{"compound": "low-density a-InGaZnO₄ (ρ = 5.24 g/cm³)", "system": "O atom (bonded to 1 In, 1 Ga and 1 Zn; 3.31 Å from the defect) at interstitial H (charge +1; as a hydroxyl; nearest metals Zn at 2.4 Å, In at 2.6 Å, In at 2.9 Å, In at 3.1 Å and Ga at 3.2 Å)", "method": "DFT-r2SCAN", "remark": "not checked against measurements; a learned potential made the glass; without the cell's charged background, about 0.2 eV higher per unit of positive charge; with the core hole its sign may differ", "initial-state O 1s core-level binding energy shift relative to the O average in the defect-free film [eV]": -0.07, "initial-state chemical shift of the O 1s XPS binding energy from the same atom's defect-free value [eV]": 0.07}